{"formula": "bcc Mo(211) roughened by 0.75 monolayer of its own atoms on random lattice sites", "case": "averaged over 2 independent structures, in-plane cell area 146 Å²", "xc": "PBEsol + Boltzmann transport", "remark": "the same calculation in r2SCAN missed its lab check", "diffuseness 1 - p of electron scattering (share of drift momentum lost, 0 if specular)": 0.758, "added resistivity times thickness per surface of a thick film (averaged over current directions) [μΩ cm nm]": 8.44, "added resistivity times thickness per surface of a thick film (current along [1-1-1]) [μΩ cm nm]": 7.58, "added resistivity times thickness per surface of a thick film (current along [01-1]) [μΩ cm nm]": 9.30}